DFT results

| formula | space group | theory | remark | net spin moment [Bohr magnetons per atom] |
|---|---|---|---|---|
| EuO5SrTi2 | No. 123 | DFT (r2SCAN) | the magnetic order is undecided | 0.78 |